| Formula | Space group | Functional | Result |
|---|---|---|---|
| CsLiPbSe2 | C2/m | r²SCAN+rVV10 | hole effective mass along [010] 1.2 m0; effective hole mass m_h along the reciprocal axis a* 1.7 m0; c-axis hole effective mass 35 m0 |
| KLaSiSe4 | P21 | r²SCAN+rVV10 | hole effective mass along [010] 0.25 m0; m_h* (6° from a) 4.3 m0; hole eff. mass (6° from ab-plane normal) 26 m0 |
| K2CrNp2S6 | C2/m | r²SCAN+rVV10 | effective mass of holes in the a direction 1.7 m0; hole effective mass along [010] 19 m0 |
| Pb2Se5 | P1 | r²SCAN+rVV10 | effective mass of holes at an angle of 24° to [110] 0.33 m0; hole eff. mass (19° from ab-plane normal) 0.45 m0; effective mass of holes at an angle of 12° to [1−10] 2.2 m0 |
| Na2Cu2TeO6 | C2/m | r²SCAN | effective mass of holes in the a direction 2.2 m0; hole effective mass along [010] 12 m0 |
| AlTeI | C2/m | r²SCAN+rVV10 | hole effective mass along [010] 0.39 m0; hole eff. mass (13° from ab-plane normal) 2.1 m0; m_h* (13° from a) 2.4 m0 |
| La6OsO12 | R-3 | r²SCAN | effective mass of holes in the a–b plane 8.8 m0; c-axis hole effective mass 9.2 m0 |
| Al2SnO5 | Cmcm | r²SCAN | c-axis hole effective mass 1.6 m0; effective mass of holes in the a direction 3.8 m0; hole effective mass along [010] 4.8 m0 |
| Ba3P2S8 (barium tetrathiophosphate) | P21/c | r²SCAN+rVV10 | hole effective mass along [010] 0.62 m0; c-axis hole effective mass 1.0 m0; effective mass of holes in the a direction 40 m0 |
| SrDy2CuO5 | Pnma | r²SCAN | effective mass of holes in the a direction 8.3 m0; hole effective mass along [010] 14 m0; c-axis hole effective mass 49 m0 |
| Cu2WSe4 (copper tungsten selenide) | I-42m | r²SCAN+rVV10 | effective mass of holes in the a–b plane 0.81 m0; c-axis hole effective mass 2.5 m0 |
| CmSeCl | Pnma | r²SCAN | c-axis hole effective mass 0.47 m0; hole effective mass along [010] 2.2 m0; effective mass of holes in the a direction 3.2 m0 |
| AgIrF6 | I-4m2 | r²SCAN | effective mass of holes in the a–b plane 3.3 m0 |
| Hf2N2Se | P63/mmc | r²SCAN | effective mass of holes in the a–b plane 0.63 m0; c-axis hole effective mass 0.30 m0 |
| MgGa2GeO6 | C2/c | r²SCAN | hole eff. mass (23° from ab-plane normal) 5.1 m0; m*_h (∥ [10−1]) 8.0 m0 |
| Mg2SeBr2 | P-3m1 | r²SCAN+rVV10 | effective mass of holes in the a–b plane 0.83 m0 |